Formula; Space group; Case; Functional; Remark; Maximum zone-center phonon frequency (no LO-TO splitting) [cm^-1]
BrCl2Rb3; P-3m1, trigonal; -; PET-OMAD-S+D3(BJ) (machine-learned potential); without LO-TO splitting; 158
C36H22Br3N10; P-1, triclinic; -; r2SCAN+D3(BJ); without LO-TO splitting; 3212
Al3Rh2Ru; P-3m1, trigonal; -; SevenNet-l3i5 (machine-learned potential); without LO-TO splitting; 314
Al4Ir3Pt; Im-3m, cubic; -; HSE06 hybrid DFT; without LO-TO splitting; 327
Li2HfBr6; P-31m; -; vdW-DF; without LO-TO splitting; 264
Na3NbS2Se2; Cmm2, orthorhombic; -; DFT (PBEsol); without LO-TO splitting; 440
AgF6S16Sb; C2/c, monoclinic; pressure: 2 GPa; HSE06+D3(BJ); without LO-TO splitting; 663
S2TeZn3; P63mc, hexagonal; -; SevenNet-l3i5 (machine-learned potential); without LO-TO splitting; 303
CdKNaS4Sn; I-4, tetragonal; -; PET-OMat-S (machine-learned potential); without LO-TO splitting; 335
BiIn2Te; R-3m, rhombohedral; -; MACE-MPA-0 (machine-learned potential); without LO-TO splitting; 100
BiCu2Mg2Sb; P-4m2, tetragonal; -; SevenNet-0 (machine-learned potential); without LO-TO splitting; 211
C4H11NO2Te; Pmn21, orthorhombic; -; SevenNet-0+D3(BJ) (machine-learned potential); "doubtful: it relaxed to a cell whose proportions differ from the given one's by over 8%; without LO-TO splitting"; 3079
AsPtTb; F-43m, cubic; -; PET-OMat-S (machine-learned potential); without LO-TO splitting; 156
CoCuTi2; P4/mmm, tetragonal; -; EAM (force field); without LO-TO splitting; 268
GeSeTe; -; sheet, +0.5% biaxial strain in its plane; vdW-DF-cx; without LO-TO splitting; 245
AgPd2Zn; P4/mmm, tetragonal; relaxed from P4/mmm; optB88-vdW; without LO-TO splitting; 215